Calculated properties

At the r²SCAN level, BiBa3Sb2O9 (P-3m1) shows an electrons per atom (filled shells, Sb 5s) of 0.9, a band centre from the Fermi level (filled shells, Sb 5s) of -9.01 eV, an electrons per atom (filled shells, Sb 5p) of 1.1, a band centre from the Fermi level (filled shells, Sb 5p) of -6.93 eV, an electrons per atom (filled shells, O 2p) of 5.1 and a band centre from the Fermi level (filled shells, O 2p) of -4.72 eV. At the r²SCAN level, Zn2AgTi (Fm-3m) shows an electrons per atom (filled shells, Ti 3d) of 3.4, a band centre from the Fermi level (filled shells, Ti 3d) of -1.61 eV, an electrons per atom (filled shells, Ag 4d) of 9.8, a band centre from the Fermi level (filled shells, Ag 4d) of -5.50 eV, an electrons per atom (filled shells, Zn 3d) of 9.9 and a band centre from the Fermi level (filled shells, Zn 3d) of -7.77 eV. At the r2SCAN+rVV10 level, H7IO10S (P-1) shows an electrons per atom (filled shells, O 2p) of 4.9 and a band centre from the valence band top (filled shells, O 2p) of -2.86 eV. According to r2SCAN+U+rVV10, Ni(UO2)2(AsO4)2·12H2O (P-1) has an electrons per atom (filled shells, H 1s) of 0.4, a band centre from the valence band top (filled shells, H 1s) of -6.69 eV, an electrons per atom (filled shells, As 4s) of 0.5, a band centre from the valence band top (filled shells, As 4s) of -8.61 eV, an electrons per atom (filled shells, As 4p) of 1.1 and a band centre from the valence band top (filled shells, As 4p) of -5.03 eV. At the r²SCAN level, Ga3RuZr2 (P63/mmc) shows an electrons per atom (filled shells, Ga 4p) of 2.3 and a band centre from the Fermi level (filled shells, Ga 4p) of -3.70 eV. According to r2SCAN+rVV10, C14H20Co3N22O10 (P-1) has an electrons per atom (filled shells, Co 3d) of 7.2, a band centre from the valence band top (filled shells, Co 3d) of -1.89 eV, an electrons per atom (filled shells, C 2p) of 2.3, a band centre from the valence band top (filled shells, C 2p) of -6.77 eV, an electrons per atom (filled shells, O 2p) of 4.7 and a band centre from the valence band top (filled shells, O 2p) of -4.61 eV. According to r²SCAN, Ag3Zn3Ga2 (C2/m) has an electrons per atom (filled shells, Ga 4p) of 2.7 and a band centre from the Fermi level (filled shells, Ga 4p) of -3.87 eV. At the r2SCAN+U+rVV10 level, MnSb2F8 (C2/m) shows an electrons per atom (filled shells, Mn 3d) of 5.1, a band centre from the valence band top (filled shells, Mn 3d) of -1.72 eV, an electrons per atom (filled shells, Sb 5s) of 1.7, a band centre from the valence band top (filled shells, Sb 5s) of -5.88 eV, an electrons per atom (filled shells, Sb 5p) of 1.1 and a band centre from the valence band top (filled shells, Sb 5p) of -4.89 eV.